{"formula": "a-InGaZnO (In:Ga:Zn = 1:3:6)", "case": "O atom (bonded to 2 Ga and 1 Zn; 3.74 Å from the defect) at interstitial H (charge +1; as a hydroxyl; nearest metals Zn at 2.2 Å, Zn at 2.4 Å, Ga at 2.4 Å, In at 2.7 Å and Zn at 2.8 Å)", "xc": "LAK on r²SCAN geometries", "remark": "such values missed their lab check; a learned potential made the glass", "¹⁷O quadrupolar coupling constant C_Q [MHz]": 3.58}
{"formula": "bilayer of MoSiGeN4 (N-Si-N-Mo-N-Ge-N from the bottom) on WSi2N4 in AbBcBbA BaAcAaB stacking", "case": "bottom-up stacking notation, uppercase anions, strained into a commensurate 1×1 cell", "xc": "rev-vdW-DF2 with spin-orbit coupling", "remark": "not checked against measurements", "E_VBM(Γ) − E_vac (top side) [eV]": -5.848, "layer 1 character of the valence-band maximum (bottom layer = 1) [%]": 94, "layer 2 character of the valence-band maximum (bottom layer = 1) [%]": 6, "K-valley conduction band edge E_c relative to the vacuum level on the upper side [eV]": -4.526, "CBM weight on layer 1 from the bottom [%]": 0.00, "CBM weight on layer 2 from the bottom [%]": 100}
{"formula": "thermal ALD of TiSi on Si-terminated TiSi(210) (axes b < c < a) from Ti(CH3)2Cp2, then SiCl4, then H2", "case": "doses: 10 Pa for 2 s then 100 Pa for 10 s then 100 Pa for 10 s, with 5 s purges", "xc": "a mean-field microkinetic model on rev-vdW-DF2 (worse than guessing on published processes)", "remark": "this model missed its lab check; growth from the precursor alone may be false; the model has no sink for the precursor's carbon, so any that stays limits growth; some by-products' volatility is assumed; no growth of TiSi, with solid TiC favoured; that may be false, as this functional puts deposition too far uphill", "net areal density of Si atoms added per cycle at 100 °C [atoms/nm²]": 0.00, "net areal density of Ti atoms added per cycle at 100 °C [atoms/nm²]": 0.00}
{"formula": "InP(110), clean surface", "case": "band of the symmetric Si-C stretch of CH3 bonded to Si (one mode per cell) at the reacting site after the step SiMe3(NMe2) → SiMe3* + NMe2*, in-plane cell area of 1.5 nm²", "xc": "r²SCAN+rVV10", "remark": "the product may have lower forms", "harm. freq. [cm-1]": 627, "harmonic wavenumber after deuteration (H → D) [cm-1]": 564}
{"formula": "Mo at the Σ3 (111)[1-10] STGB of W (bcc)", "case": "substitutional (W replaced), solute loading 5.75 atoms per nm²", "xc": "PBEsol + Landauer transport", "remark": "the same calculation in r2SCAN missed its lab check on pure metals' clean boundaries; may not be converged", "additional specific resistance due to the solute [fΩ m²]": 0, "ASR (area-specific resistance) [fΩ m²]": 1.41, "mean electron reflectivity [%]": 56.8, "conductance per area from the Landauer formula [×10¹⁵ S/m²]": 0.4020}
{"formula": "vitreous SrTiO3", "case": "reaction Ti-O + H2 → Ti-H + H-O of one molecule with one Ti-O bond, Ti–O scission at a site chosen as representative, 1.74 Å bond, target Ti bound to 5 O, leaving-group O shared by 1 Ti and 3 Sr at 111°, 127° and 142° to the cleaved bond", "xc": "transition-state theory on r²SCAN+rVV10", "remark": "not checked against measurements; a learned potential made the glass; other bonds change too; the search is unsure in glasses with a metal; reducing the cations instead may be far more favourable; includes the molecule's move from another atom, where it may react more easily; the attacked bond doesn't fully break; no tunnelling or back reaction", "lg k at 400 °C (rate constant k in s⁻¹, reactant molecule already beside the bond)": 5.3, "lg k at 900 °C (rate constant k in s⁻¹, reactant molecule already beside the bond)": 8.4}
{"formula": "BaTiO3 (perovskite, 8 f.u. cell, 2 Y in place of Ba, 2 Al in place of Ti)", "case": "single stress-free SQS cell, Cm", "xc": "DD-PBE0 on r²SCAN+rVV10 geometries", "remark": "not checked against measurements", "calculated energy band gap [eV]": 3.78}
{"formula": "α-alumina", "sg": "R-3c", "case": "complex formed by C replacing O and Ga replacing Al, charge -1, spin 1/2, about C1 symmetry, nucleus: Ga with 1 C at 1.86 Å and 5 O at 1.92 to 2.20 Å, part of the defect, 1.86 Å from the atom with the most spin", "xc": "hybrid DFT (HSE06)", "remark": "the isotropic part lacks core polarization", "smallest-magnitude principal value of the ⁶⁹Ga hyperfine tensor [MHz]": -83.2, "⁶⁹Ga principal hyperfine coupling constant (second largest in magnitude) [MHz]": -111, "largest-magnitude principal value of the ⁶⁹Ga hyperfine tensor [MHz]": -113}
{"formula": "the aqueous cleavage of the Ti-O bond of Ti(OH)3-OTi(OH)3 (a cluster model of TiO2) by two HF", "case": "3 further explicit waters, etchant at 1 mol/L, its parts already together, a path on which the metal first binds the new group", "xc": "LC-ωPBE-D3(BJ)/SMD//B3LYP-D4", "remark": "this method missed its lab check; the metal has fewer neighbors than in many solids, so may react far more easily than its film; the metal may hold too few waters; ωB97M-V's barriers on metals are below measured ones; forms with a further bridge, which can be much lower, were left out", "free energy of activation ΔG_act (25 °C, max. rise from reactants or any prior minimum) [kJ mol⁻¹]": 37.5, "common logarithm of the transition-state theory (TST) rate per bond per second with 1 molar pre-associated etchant at 25 °C": 6.2}
{"formula": "wurtzite ZnS alloyed with Mg at 41.7% of the cation sites", "case": "cell relaxed to zero stress, single Zn28Mg20S48 SQS, all units switched together via the layered hexagonal phase", "xc": "HSE06 on r²SCAN+rVV10 geometries", "remark": "not checked against measurements", "energy barrier to polarisation reversal, ΔE_b [meV per formula unit]": 228.7}
{"formula": "Tb-doped antipolar orthorhombic Pbca HfO2 with 6.25% Tb on the cation sites and 1.56% charge-compensating O vacancies on the O sites", "case": "fully relaxed, single Hf30Tb2O63 SQS", "xc": "r²SCAN+rVV10", "average AIM (Bader) charge of Tb [e]": 2.21, "average AIM (Bader) charge of Hf [e]": 2.73, "average AIM (Bader) charge of O [e]": -1.37}
{"formula": "BN (boron nitride)", "sg": "F-43m", "case": "complex formed by Si replacing B and a vacant N site, charge +1, spin 1/2, about Cs symmetry, nucleus: N with 4 B at 1.52 to 1.56 Å, 1.52 Å from the atom with the most spin, mean of 2 alike", "xc": "hybrid DFT (HSE06)", "N_p↑ − N_p↓ in the atom's PAW sphere [electrons]": 0.021}